Relaxed structures from a DFT study of the reaction In-O + H2 → In-H + H-O of one molecule with one In-O bond in amorphous In2O3

They can include metastable forms, forms that only their symmetry keeps from distorting, and reference structures, such as a clean host or a free molecule. Many lattices were held, and may come from another functional. Learned potentials proposed many of the starting structures, and made any amorphous part.

A cell of the film with the gas or its products, at a minimum along the reaction's path (2 H, 42 In and 63 O atoms), relaxed in r2SCAN+rVV10:
107
Lattice="11.0326 0.1189 -0.1211 0.1202 11.4034 -0.1366 -0.1226 -0.1391 10.7845" pbc="T T T"
In 6.086 0.437 -0.004
In 10.409 6.883 -0.001
O 9.868 3.379 0.276
O 10.435 11.436 0.434
In 5.056 6.374 0.471
In 0.62 9.622 0.508
O 3.837 2.963 0.558
O 1.383 7.564 0.588
In 2.275 4.401 0.676
O 4.228 11.413 0.684
O 6.287 4.532 0.838
O 9.745 8.787 0.933
In 8.073 2.866 1.018
O 6.888 7.353 1.109
O 7.184 10.291 1.08
O 4.288 8.283 1.267
In 0.082 1.85 1.371
O 9.451 6.173 1.64
O 6.505 1.677 1.667
O 3.523 5.683 2.027
In 5.141 3.139 2.19
O 1.026 3.793 2.269
O 1.798 9.764 2.325
In 8.723 10.998 2.261
O 9.381 1.521 2.393
In 2.387 7.654 2.394
In 6.067 8.85 2.467
In 7.359 5.68 2.582
In 3.36 11.346 2.589
O 8.455 3.92 2.836
O 1.357 1.111 2.862
In 10.476 5.069 3.048
In 9.623 8.019 2.996
O 4.046 1.849 3.447
O 0.508 6.966 3.547
O 5.038 10.315 3.549
O 5.901 7.007 3.639
O 7.823 9.056 3.592
O 10.123 10.058 3.626
O 5.783 4.344 3.793
In 2.047 2.867 3.918
In 4.198 5.76 4.143
O 8.73 6.412 4.134
In 0.836 10.922 4.081
O 7.685 0.538 4.241
In 9.044 2.367 4.262
O 3.185 7.622 4.32
In 5.641 0.702 4.659
O 10.617 3.822 4.675
O 2.325 4.858 4.719
O 2.756 11.071 4.665
In 7.209 7.494 5.239
O 10.423 0.92 5.274
In 3.885 9.429 5.331
In 8.93 10.71 5.436
In 1.348 7.049 5.549
O 2.271 2.242 5.864
In 6.247 4.1 5.926
O 8.18 3.192 5.967
O 5.438 2.196 6.064
In 9.66 4.866 6.34
O 4.577 5.302 6.277
O 2.073 8.89 6.295
O 5.04 10.98 6.34
O 10.532 6.781 6.449
O 5.439 8.32 6.422
O 8.098 8.954 6.4
O 7.484 5.836 6.56
O 10.595 9.966 6.631
In 2.482 4.245 6.767
In 0.545 1.639 6.936
In 3.846 1.305 7.136
O 7.779 0.251 7.251
O 2.33 6.252 7.337
H 10.509 10.647 7.332
O 0.454 3.739 7.406
In 6.563 10.021 7.54
In 4.442 6.933 7.628
In 9.642 8.232 7.717
In 7.882 2.273 7.902
O 2.036 0.408 7.969
In 1.613 9.714 8.095
O 10 1.699 8.266
O 3.202 3.034 8.26
O 6.332 3.728 8.331
O 8.984 4.278 8.349
In 7.4 5.557 8.673
H 11.028 10.834 8.747
O 3.26 8.247 8.853
O 8.467 9.669 8.952
O 0.304 8.221 9.113
In 10.725 3.527 9.249
O 4.717 1.18 9.259
In 1.844 6.696 9.332
O 5.77 6.686 9.26
O 8.753 7.025 9.362
In 9.276 0.091 9.462
O 5.83 9.783 9.522
In 4.721 3.447 9.575
O 7.668 1.378 9.966
O 3.451 5.327 10.02
In 2.737 1.01 10.069
O 2.052 10.363 10.124
O 0.609 5.159 10.176
In 3.945 9.403 10.422
O 1.205 2.297 10.523
In 7.628 8.56 10.496

A cell of the film after the reaction (2 H, 42 In and 63 O atoms), relaxed in r2SCAN+rVV10:
107
Lattice="11.0326 0.1189 -0.1211 0.1202 11.4034 -0.1366 -0.1226 -0.1391 10.7845" pbc="T T T"
In 6.089 0.429 -0.008
In 10.395 6.89 -0.004
O 9.855 3.399 0.29
O 10.431 11.46 0.369
In 5.027 6.373 0.478
In 0.584 9.634 0.507
O 3.809 2.957 0.582
O 1.367 7.575 0.593
In 2.252 4.404 0.681
O 4.231 11.413 0.692
O 6.245 4.504 0.81
O 9.724 8.788 0.935
In 8.064 2.834 1.01
O 6.854 7.336 1.109
O 7.145 10.279 1.081
In 0.053 1.834 1.34
O 4.253 8.288 1.262
O 9.418 6.175 1.629
O 6.501 1.654 1.686
O 3.496 5.694 2.042
In 5.131 3.118 2.202
O 1.01 3.8 2.274
O 1.771 9.777 2.316
O 9.372 1.47 2.411
In 2.358 7.662 2.401
In 8.615 10.976 2.353
In 6.015 8.839 2.462
In 7.337 5.676 2.576
In 3.36 11.35 2.592
O 1.363 1.139 2.824
O 8.428 3.905 2.823
In 10.445 5.061 3.023
In 9.602 8.02 2.995
O 4.035 1.845 3.475
O 0.482 6.955 3.534
O 7.789 9.052 3.541
O 5.873 7.005 3.643
O 5.009 10.308 3.572
O 10.089 10.05 3.665
O 5.766 4.344 3.79
In 2.002 2.884 3.936
In 0.791 10.973 3.977
In 4.178 5.761 4.147
O 8.7 6.413 4.128
O 7.667 0.534 4.311
In 9.027 2.37 4.258
O 3.152 7.626 4.34
In 5.612 0.694 4.686
O 10.607 3.818 4.655
O 2.288 4.883 4.747
O 2.695 11.069 4.654
In 7.186 7.51 5.231
O 10.425 0.928 5.275
In 3.805 9.44 5.354
In 1.335 6.964 5.532
In 8.976 10.771 5.54
O 2.27 2.248 5.875
In 6.235 4.106 5.926
O 8.171 3.197 5.969
O 5.449 2.193 6.092
H 0.298 9.395 6.158
In 9.651 4.849 6.341
O 4.555 5.295 6.276
O 1.911 8.906 6.276
O 5.386 8.328 6.413
O 8.069 8.978 6.387
O 4.997 10.98 6.354
O 10.515 6.758 6.451
O 7.453 5.851 6.56
O 10.606 9.875 6.61
In 2.475 4.239 6.794
In 0.546 1.61 6.958
In 3.85 1.325 7.171
O 7.771 0.257 7.314
O 2.321 6.254 7.345
O 0.444 3.729 7.403
In 6.53 10.009 7.536
In 4.425 6.929 7.63
In 9.613 8.218 7.716
In 7.866 2.296 7.924
O 2.045 0.412 7.988
In 1.539 9.75 8.143
O 9.989 1.717 8.259
O 3.205 3.046 8.291
O 6.314 3.739 8.336
O 8.967 4.286 8.351
In 7.377 5.565 8.673
O 3.221 8.281 8.82
H 11.031 10.816 8.754
O 8.444 9.641 8.942
O 0.264 8.2 9.133
O 4.717 1.194 9.281
In 10.71 3.535 9.251
In 1.828 6.709 9.338
O 5.737 6.687 9.262
In 9.274 0.062 9.375
O 8.725 7.018 9.37
O 5.812 9.779 9.518
In 4.725 3.458 9.616
O 7.673 1.369 9.971
O 3.425 5.335 10.032
In 2.735 1.023 10.098
O 0.593 5.166 10.176
O 2.044 10.377 10.157
In 3.927 9.407 10.411
O 1.192 2.313 10.515
In 7.618 8.558 10.511

A cell of the film with the gas or its products, at a minimum along the reaction's path (2 H, 42 In and 63 O atoms), relaxed in r2SCAN+rVV10:
107
Lattice="11.1558 -0.2414 0.0175 -0.2444 11.0347 -0.1918 0.016 -0.192 11.0832" pbc="T T T"
O 7.69 5.71 0.132
In 4.409 0.949 0.25
O 10.417 3.829 0.296
O 2.468 7.596 0.295
O 2.535 10.511 0.261
O 0.287 1.177 0.462
O 5.125 8.065 0.538
In 6.513 9.715 0.509
O 2.731 2.208 0.901
O 2.021 4.836 0.921
In 9.61 10.65 0.898
In 6.455 4.077 0.966
In 8.791 7.32 0.996
In 0.827 6.573 1.092
O 5.434 2.272 1.574
O 4.934 10.532 1.667
O 8.175 9.271 1.776
In 9.494 3.122 1.959
H 0.901 3.702 1.995
In 1.711 0.628 2.054
O 4.992 5.135 2.057
In 3.565 8.703 2.081
In 3.615 3.545 2.245
H 0.837 3.005 2.282
O 10.501 7.088 2.301
O 9.142 1.183 2.47
O 7.708 3.893 2.64
O 10.849 10.305 2.632
O 7.905 6.818 2.925
O 1.932 7.425 2.896
O 2.401 10.249 3.135
In 5.559 0.881 3.368
In 5.994 6.277 3.535
In 0.499 8.851 3.477
O 10.426 4.052 3.559
O 4.489 7.736 3.713
O 1.038 1.847 3.778
O 3.767 1.871 3.777
O 2.846 4.462 3.947
In 7.975 8.835 3.883
In 9.941 6.027 4.087
In 10.24 0.832 4.242
O 6.277 10.331 4.25
In 7.459 3.564 4.646
In 0.985 3.802 4.691
In 2.687 6.529 4.653
O 9.852 8.046 4.715
O 8.794 10.425 5.026
In 2.43 0.438 5.148
O 6.169 1.992 5.099
O 5.747 4.845 5.06
O 0.647 5.983 5.227
O 6.821 7.627 5.262
In 4.264 3.336 5.387
O 1.166 9.3 5.395
O 8.65 5.134 5.523
In 5.157 8.993 5.46
O 8.901 2.216 5.596
O 0.317 0.579 5.946
O 3.772 10.544 6.138
In 7.527 0.545 6.179
O 2.786 2.166 6.327
O 3.691 7.689 6.264
In 10.267 9.456 6.307
O 2.88 5.168 6.417
O 0.32 3.516 6.667
In 7.885 6.55 6.823
In 9.43 3.79 7.012
In 2.168 8.914 7.137
O 6.345 9.887 7.16
In 4.549 6.027 7.314
O 4.752 3.861 7.508
In 1.072 5.465 7.455
O 9.111 8.085 7.633
In 11.095 1.316 7.684
O 9.24 -0.005 7.947
O 6.801 1.451 8.015
O 6.301 6.911 8.014
O 0.309 9.802 8.028
In 4.999 0.037 8.207
O 7.777 4.535 8.171
O 10.235 5.48 8.153
In 3.019 2.787 8.258
O 1.408 7.324 8.316
In 7.786 9.394 8.643
O 2.946 9.994 8.713
O 9.88 2.626 8.812
In 6.169 3.299 8.876
O 1.435 1.571 9.126
In 10.687 7.629 9.098
O 4.098 6.837 9.229
O 1.989 4.308 9.265
O 4.462 1.75 9.407
In 8.399 1.314 9.456
In 1.027 10.636 9.849
In 9.218 4.593 9.919
O 5.284 10.25 9.973
In 6.171 6.566 10.109
In 3.658 8.693 10.161
O 5.209 4.595 10.349
O 7.63 8.093 10.287
O 7.581 2.905 10.51
In 3.273 5.49 10.562
O 8.287 -0.297 10.713
O 10.676 9.101 10.669
In 1.073 2.923 10.828
O 10.352 6.33 10.752

A cell of the film after the reaction (2 H, 42 In and 63 O atoms), relaxed in r2SCAN+rVV10:
107
Lattice="11.1558 -0.2414 0.0175 -0.2444 11.0347 -0.1918 0.016 -0.192 11.0832" pbc="T T T"
O 10.149 6.271 -0.08
O 7.531 5.657 0.244
O 0.171 1.049 0.263
In 4.349 0.93 0.413
O 2.388 10.464 0.356
In 6.388 9.706 0.618
O 4.786 8.071 0.742
H 0.773 3.559 0.841
In 9.502 10.617 0.864
H 1.733 4.266 1.028
O 2.816 2.218 1.093
In 6.669 3.913 1.147
In 8.679 7.314 1.091
O 2.362 5.033 1.236
In 0.723 6.57 1.379
O 5.521 2.233 1.743
O 8.07 9.292 1.865
O 4.939 10.593 1.878
In 1.545 0.811 1.972
In 9.853 3.053 2.005
In 3.786 3.593 2.333
O 5.297 5.037 2.267
O 10.446 7.527 2.328
O 9.006 1.168 2.399
In 3.63 8.952 2.375
O 10.821 10.417 2.539
O 10.872 4.801 2.721
O 2.009 7.625 2.722
O 8.055 3.879 2.762
O 7.937 6.841 3.056
O 2.341 10.511 3.143
O 0.427 2.405 3.176
In 5.699 0.973 3.508
In 0.52 9.075 3.536
In 6.021 6.303 3.736
O 4.528 7.785 3.891
O 3.833 1.989 3.984
O 2.923 4.59 3.964
In 9.882 6.203 4.028
In 8.004 8.887 3.974
In 10.155 0.836 4.158
In 0.928 4.085 4.309
O 6.301 10.326 4.413
In 7.498 3.569 4.718
In 2.646 6.817 4.727
O 9.936 8.166 4.854
In 2.774 0.495 5.149
O 0.608 6.027 5.118
O 1.73 8.749 5.148
O 8.832 10.471 5.095
O 6.244 2.003 5.238
O 5.835 4.868 5.262
O 0.626 0.488 5.4
O 6.942 7.61 5.411
In 4.135 3.519 5.519
O 8.839 5.085 5.54
O 8.968 2.179 5.559
In 5.261 8.974 5.664
In 7.564 0.514 6.323
O 0.395 3.534 6.33
O 3.838 10.562 6.283
O 2.944 5.286 6.397
O 2.728 2.125 6.536
O 3.842 7.739 6.495
In 10.011 9.393 6.567
In 7.926 6.379 6.925
In 9.571 3.599 7.044
In 2.207 9.02 7.093
In 0.579 1.483 7.214
In 1.051 5.446 7.267
In 4.601 6.066 7.426
O 6.275 9.723 7.405
O 4.708 3.877 7.6
O 0.473 10.314 7.622
O 1.156 7.415 7.933
O 9.161 7.851 7.872
O 9.04 -0.288 7.973
O 6.827 1.384 8.093
O 7.862 4.295 8.12
O 6.41 6.638 8.249
In 5.027 -0.066 8.417
O 10.349 5.203 8.358
O 10.225 2.159 8.528
In 3.133 2.767 8.475
In 7.784 9.191 8.827
O 2.857 9.9 8.827
In 6.115 3.233 8.929
O 1.603 1.478 9.088
O 1.816 4.263 9.157
O 4.048 6.893 9.324
In 10.86 7.24 9.383
In 8.525 1.272 9.476
O 4.526 1.677 9.54
In 0.944 10.563 9.757
In 8.954 4.614 9.965
O 5.103 10.196 10.199
In 0.462 2.762 10.258
O 4.986 4.527 10.434
In 3.017 5.447 10.408
In 5.929 6.479 10.359
In 3.365 8.615 10.373
O 10.499 9.048 10.393
O 7.359 2.769 10.474
O 7.4 8.004 10.53
O 8.181 -0.359 10.72
O 1.726 7.159 10.758
O 9.751 3.025 11.029

A cell of the film with the gas or its products, at a minimum along the reaction's path (2 H, 42 In and 63 O atoms), relaxed in r2SCAN+rVV10:
107
Lattice="11.0326 0.1189 -0.1211 0.1202 11.4034 -0.1366 -0.1226 -0.1391 10.7845" pbc="T T T"
In 6.094 0.327 -0.019
In 10.38 7.024 0.032
O 10.526 0.123 0.073
O 9.867 3.372 0.286
O 3.782 2.914 0.529
O 6.173 4.367 0.542
In 5.014 6.3 0.481
In 0.625 9.676 0.534
In 2.237 4.384 0.608
O 1.377 7.618 0.597
O 4.178 11.384 0.633
In 8.096 2.667 0.949
O 7.099 10.143 1.04
O 6.838 7.184 1.137
In 0.082 1.766 1.25
O 4.267 8.265 1.213
O 9.819 8.95 1.152
O 6.468 1.587 1.666
O 9.452 6.216 1.663
O 3.535 5.658 2.042
In 5.129 3.101 2.127
O 1.056 3.749 2.215
O 9.379 1.246 2.287
O 1.823 9.768 2.341
In 2.392 7.636 2.385
In 6.01 8.772 2.445
In 8.626 10.732 2.398
In 7.409 5.64 2.619
In 3.381 11.375 2.557
O 8.475 3.818 2.722
O 1.326 1.083 2.811
In 10.505 4.983 2.934
In 9.705 7.956 3.095
O 4.039 1.864 3.424
O 0.557 6.874 3.536
O 7.836 8.948 3.469
O 5.056 10.306 3.523
O 5.845 4.348 3.666
O 5.921 6.994 3.678
In 2.019 2.844 3.902
O 10.162 9.934 3.909
In 4.2 5.749 4.107
In 0.88 10.859 4.074
In 9.076 2.278 4.159
O 8.762 6.312 4.196
O 7.751 0.452 4.323
O 3.192 7.643 4.326
In 5.685 0.686 4.629
O 10.634 3.763 4.587
O 2.798 11.153 4.636
O 2.342 4.83 4.713
O 10.499 0.927 5.25
In 7.241 7.52 5.234
In 3.834 9.472 5.306
In 1.339 7.049 5.535
In 9.15 10.811 5.671
In 6.286 4.111 5.846
O 2.282 2.262 5.865
O 8.216 3.196 5.868
O 5.445 2.22 5.984
O 1.834 9.034 6.13
In 9.659 4.901 6.238
O 4.646 5.375 6.164
O 8.158 9.012 6.34
O 5.032 11.009 6.306
O 5.454 8.394 6.375
O 10.52 6.834 6.466
O 7.467 5.87 6.563
In 2.503 4.245 6.766
In 0.554 1.664 6.945
In 3.856 1.332 7.091
O 7.76 0.3 7.301
O 2.353 6.276 7.289
O 0.466 3.783 7.376
O 10.466 10.329 7.359
In 6.539 10.048 7.498
In 4.465 7.024 7.57
In 9.61 8.286 7.76
O 2.038 0.445 7.946
In 7.936 2.336 7.868
In 1.466 9.796 8.017
O 10.014 1.743 8.245
O 6.369 3.715 8.239
H 4.648 4.983 8.153
O 3.31 3.054 8.269
O 8.991 4.314 8.275
H 4.181 5.186 8.744
In 7.389 5.552 8.665
O 3.183 8.296 8.718
O 8.274 9.602 8.962
In 9.376 11.377 8.999
O 4.732 1.098 9.232
In 10.695 3.587 9.235
O 0.232 8.235 9.187
In 1.77 6.746 9.288
O 5.844 6.865 9.28
O 8.715 7.023 9.407
O 5.691 9.768 9.447
In 4.91 3.212 9.635
O 7.645 1.324 9.921
In 2.712 1.015 10.023
O 1.994 10.375 10.025
O 3.295 5.476 10.109
O 0.521 5.231 10.177
In 7.285 8.413 10.344
O 1.206 2.362 10.439
In 3.831 9.379 10.366

A cell of the film with the gas or its products, at a minimum along the reaction's path (2 H, 42 In and 63 O atoms), relaxed in r2SCAN+rVV10:
107
Lattice="11.0326 0.1189 -0.1211 0.1202 11.4034 -0.1366 -0.1226 -0.1391 10.7845" pbc="T T T"
O 10.621 11.505 -0.051
In 6.086 0.378 -0.041
In 10.393 6.959 0.031
O 9.861 3.381 0.3
O 3.759 2.943 0.541
In 5.035 6.331 0.533
In 0.59 9.64 0.503
In 2.237 4.41 0.612
O 6.182 4.401 0.627
O 1.368 7.574 0.602
O 4.062 0.049 0.818
In 8.088 2.689 0.962
O 9.748 8.894 1.09
O 7.061 10.159 1.078
In 0.08 1.755 1.237
O 6.862 7.195 1.263
O 4.256 8.278 1.262
O 6.494 1.57 1.683
O 9.459 6.183 1.671
O 3.49 5.692 2.025
In 5.122 3.052 2.11
O 1.05 3.759 2.205
O 9.391 1.233 2.29
O 1.789 9.772 2.311
In 2.355 7.659 2.404
In 8.578 10.755 2.42
In 5.987 8.758 2.507
In 7.402 5.605 2.618
In 3.368 11.39 2.595
O 1.316 1.095 2.818
O 8.486 3.796 2.767
In 10.523 4.994 2.967
In 9.656 7.949 3.077
O 4.049 1.867 3.474
O 0.52 6.916 3.547
O 7.809 8.944 3.523
O 5.828 4.343 3.615
O 5.029 10.287 3.564
O 5.865 6.975 3.76
In 1.97 2.861 3.913
O 10.13 9.929 3.881
In 0.847 10.855 4.039
In 4.145 5.735 4.071
In 9.134 2.244 4.155
O 8.744 6.291 4.212
O 7.756 0.44 4.342
O 3.17 7.637 4.344
O 10.685 3.727 4.58
O 2.756 11.108 4.637
In 5.685 0.625 4.663
O 2.237 4.897 4.689
O 10.504 0.893 5.264
In 7.226 7.5 5.263
In 3.803 9.45 5.362
In 1.332 7.052 5.551
In 6.406 3.985 5.671
In 9.14 10.784 5.685
O 2.281 2.257 5.861
O 8.306 3.151 5.884
O 4.522 4.834 5.991
O 5.592 2.123 6.059
O 1.841 9.011 6.203
In 9.682 4.868 6.257
O 4.997 10.984 6.348
O 8.144 8.983 6.376
O 7.322 5.801 6.53
O 10.519 6.803 6.497
O 5.412 8.351 6.457
In 2.399 4.25 6.744
H 4.738 5.203 6.899
In 0.559 1.627 6.959
In 3.894 1.379 7.13
O 7.758 0.278 7.323
O 2.428 6.295 7.277
O 0.419 3.758 7.372
O 10.461 10.318 7.372
In 6.532 10.041 7.54
In 9.619 8.278 7.791
In 7.874 2.324 7.904
In 4.508 7.178 7.882
O 2.057 0.456 7.96
H 4.893 5.456 8.083
In 1.464 9.82 8.064
O 9.995 1.737 8.241
O 3.252 3.109 8.238
O 6.349 3.73 8.306
O 8.963 4.324 8.272
In 7.348 5.569 8.653
O 3.13 8.34 8.859
O 8.266 9.593 8.993
In 9.365 11.375 9.005
In 10.661 3.565 9.236
O 0.258 8.233 9.197
O 4.723 1.225 9.258
In 1.792 6.705 9.28
O 8.751 6.993 9.396
O 5.977 6.998 9.49
O 5.651 9.831 9.467
In 4.766 3.45 9.609
O 7.667 1.322 9.937
In 2.727 1.056 10.04
O 3.419 5.409 10.046
O 0.555 5.202 10.146
O 1.984 10.425 10.072
O 1.189 2.367 10.434
In 7.398 8.426 10.465
In 3.829 9.449 10.465

A cell of the film after the reaction (2 H, 42 In and 63 O atoms), relaxed in r2SCAN+rVV10:
107
Lattice="11.0326 0.1189 -0.1211 0.1202 11.4034 -0.1366 -0.1226 -0.1391 10.7845" pbc="T T T"
In 6.088 0.379 -0.045
In 10.4 6.92 0.023
O 10.607 11.494 -0.045
O 9.864 3.376 0.299
O 3.764 2.946 0.548
In 5.044 6.338 0.535
In 0.576 9.621 0.478
In 2.243 4.411 0.619
O 6.193 4.405 0.647
O 1.367 7.558 0.595
O 4.061 0.054 0.82
In 8.087 2.695 0.963
O 9.725 8.849 1.033
O 7.058 10.162 1.079
In 0.074 1.746 1.236
O 6.867 7.2 1.274
O 4.252 8.28 1.263
O 6.499 1.565 1.686
O 9.455 6.164 1.663
O 3.491 5.695 2.026
In 5.125 3.048 2.118
O 1.048 3.769 2.211
O 9.388 1.237 2.297
O 1.772 9.773 2.29
In 2.348 7.663 2.399
In 8.535 10.787 2.441
In 5.976 8.758 2.509
In 7.396 5.597 2.617
In 3.363 11.391 2.594
O 1.315 1.102 2.815
O 8.484 3.793 2.774
In 10.522 5.005 2.98
In 9.638 7.955 3.046
O 4.047 1.865 3.481
O 0.509 6.93 3.54
O 7.798 8.954 3.52
O 5.825 4.341 3.623
O 5.025 10.294 3.566
O 5.861 6.976 3.763
In 1.96 2.868 3.917
O 10.111 9.939 3.851
In 0.831 10.856 4.012
In 4.141 5.739 4.072
In 9.132 2.25 4.161
O 8.742 6.303 4.197
O 3.168 7.642 4.335
O 7.743 0.455 4.359
O 10.688 3.727 4.585
O 2.738 11.097 4.627
In 5.669 0.632 4.674
O 2.228 4.909 4.697
O 10.501 0.889 5.259
In 7.23 7.501 5.259
In 3.797 9.451 5.363
In 1.336 7.045 5.545
In 6.406 3.991 5.679
In 9.139 10.784 5.685
O 2.288 2.26 5.86
O 8.306 3.153 5.891
O 4.521 4.839 5.99
O 5.594 2.129 6.074
O 1.845 9.001 6.207
In 9.689 4.859 6.272
O 4.989 10.986 6.349
O 8.151 8.982 6.371
O 7.335 5.802 6.53
O 10.525 6.793 6.495
O 5.417 8.355 6.456
In 2.4 4.251 6.751
H 4.733 5.221 6.893
In 0.564 1.617 6.952
In 3.897 1.384 7.143
O 7.757 0.274 7.326
O 2.438 6.296 7.279
O 0.421 3.748 7.373
O 10.463 10.316 7.366
In 6.532 10.037 7.542
In 9.626 8.274 7.785
In 7.871 2.321 7.908
In 4.525 7.188 7.895
O 2.061 0.455 7.96
H 4.912 5.468 8.076
In 1.469 9.819 8.061
O 9.999 1.728 8.235
O 3.245 3.111 8.248
O 6.348 3.735 8.314
O 8.964 4.313 8.283
In 7.354 5.572 8.654
O 3.138 8.341 8.865
O 8.267 9.585 8.988
In 9.364 11.37 9.002
In 10.668 3.548 9.236
O 0.271 8.235 9.186
O 4.724 1.234 9.263
In 1.803 6.704 9.276
O 8.77 6.982 9.382
O 5.997 7.007 9.502
O 5.648 9.844 9.463
In 4.763 3.459 9.615
O 7.67 1.324 9.938
In 2.729 1.054 10.044
O 3.434 5.408 10.048
O 0.573 5.186 10.131
O 1.983 10.426 10.071
O 1.192 2.359 10.444
In 7.452 8.422 10.492
In 3.833 9.455 10.467
